First-principles data

* baddeleyite (zirconium(IV) oxide), complex of an Al substitutional on Zr and a Ta substitutional on Zr, charge 0, atom: Ta with 7 O at 1.94 to 2.29 Å, part of the defect: PBEsol ΔSCF on r2SCAN geometries (remark: such values missed their lab check, which had only other elements; the frozen core may make Ta's shifts 10 to 20% too large) Ta 4f XPS chemical shift vs. Ta on the Zr site (q = +1) -0.38 eV
* amorphous HfO2 between TaN(001) electrodes with 4.8 more O per nm², Ta atom (bonded to 4 N at 2.10 to 2.28 Å and 1 O at 2.16 Å; 2.3 Å from the defect's centre; in the electrode's outer plane) at an N vacancy (0.3 Å outside the electrode's outer plane) in a stack: PBEsol ΔSCF on r2SCAN geometries (remark: atoms' shifts narrowly missed their lab check; one small model of the interface; the stack has a lower, rebuilt form; includes a wider rearrangement of the stack; atoms move off their sites) XPS binding-energy shift of Ta 4f from the same atom's defect-free value -0.59 eV, initial-state contribution to the Ta 4f core-level shift relative to the same atom without the defect -0.60 eV, screening part of the defect-induced Ta 4f core-level shift (same atom, with vs. without the defect) 0.01 eV